[r2SCAN ΔSCF on r2SCAN+rVV10 geometries] (101) surface of α-cristobalite SiO₂ with a single-silanol density of 4.9 nm⁻², C atom (in C5CrO5; bonded to O and Cr; C-O 1.15 Å, C-Cr 1.89 Å; one of 4 alike) of the adsorbed product of the step Cr(CO)6 → Cr(CO)5* + CO, coverage 0.61 per nm² (remark: not checked against measurements; the product may have lower forms; less sure, as electrons probably drifted into a level that the hole pulls down): C 1s CLS vs. gaseous Cr(CO)₆ (C site bonded to O and Cr) = -1.20 eV, C 1s CLS final-state component relative to gas-phase Cr(CO)₆ C bound to O and Cr = -0.71 eV
[PBEsol ΔSCF on r2SCAN+rVV10 geometries] hydroxylated monoclinic HfO2(-111), with 2.3 terminal OH and 2.3 bridging OH per nm², C atom (in C2H6ClSi; bonded to 3 H and Si; one of 2 alike) of reacted SiMe2Cl2 (split into C2H6ClSi (on Hf and O) and Cl (on Hf)), coverage 0.76 per nm² (remark: not checked against measurements; other products may be lower): core-level C 1s binding-energy shift (relative to C bonded to 3 H and Si in gaseous SiMe2Cl2) = -1.34 eV